DFT results

RPBE ΔSCF on r2SCAN+rVV10 geometries predicts that a surface Mo atom (bonded to H and 10 Mo, and to C and Hf of the adsorbate; 0.2 Å above the adsorbate-free surface's top heavy atom) beside reacted Hf(MeCp)2Me(OMe) (rearranged) on bare Mo(110) (coverage 0.65 per nm²) (remark: its lab check passed, but had no case like this; other products may be lower) has a core-level Mo 3d5/2 binding energy (from the Fermi level, calibrated to one measured line) of 227.75 eV and a core-level Mo 3d5/2 binding-energy shift (relative to the substrate's own line) of -0.14 eV.